| formula | space group | system | method | remark | highest Γ-point phonon frequency [cm^-1] |
|---|---|---|---|---|---|
| hexagonal WC | No. 187 | under +3.6% shear between [1-100] and [11-20] | SevenNet-0 (machine-learned potential) | without LO-TO splitting | 470 |
| Li5NCl2 | No. 166 | +1.5% [1-100] uniaxial strain, lateral dimensions fixed | r2SCAN meta-GGA | without LO-TO splitting | 666 |